First-principles data

BaCa2Mg2Sn2 (R-3m)
functional: r2SCAN
cell volume per atom: 31 Å^3/atom

Bi7SbO4S8 (I4mm)
functional: HSE06+D3(BJ)
onset of the high-absorption region (α ≥ 10/μm): 1.861 eV
reflectance (589 nm): 41.86 %
index of refraction n for 589 nm light: 4.474
optical extinction coefficient at a wavelength of 589 nm: 0.905
index of refraction n for 193 nm light: 1.493
optical extinction coefficient at a wavelength of 193 nm: 2.464

PdAgSn2, (11-20)-cut slab, about 10 Å thick, with Sb for the outermost Sn
functional: r2SCAN
density of states N(E) averaged over approximately EF ± 0.2 eV: 0.353 states/eV per atom

Y3Pt2Si3 (Cmcm)
functional: MACE-MPA-0 (machine-learned potential)
remark: without LO-TO splitting
top zone-centre optical mode: 320 1/cm